First-principles data

1. MgIn3 in Pm-3m: r2SCAN 5s-projected local density of states at the Fermi level per eV per indium atom 0.11, 5p-projected local density of states at the Fermi level per eV per indium atom 0.25
2. MnFe3Si4 in R3: r2SCAN 3d-projected local density of states at the Fermi level per eV per manganese atom 0.67, 3d-projected local density of states at the Fermi level per eV per iron atom 1.04, 3p-projected local density of states at the Fermi level per eV per silicon atom 0.055
3. Ca2YZn2 in P4/mbm: r2SCAN 3d-projected local density of states at the Fermi level per eV per calcium atom 0.66, 4d-projected local density of states at the Fermi level per eV per yttrium atom 1.31, 3d-projected local density of states at the Fermi level per eV per zinc atom 0.008
4. Pd4Pt2B in Fddd: r2SCAN 4d-projected local density of states at the Fermi level per eV per palladium atom 0.73, 5d-projected local density of states at the Fermi level per eV per platinum atom 0.94, 2p-projected local density of states at the Fermi level per eV per boron atom 0.070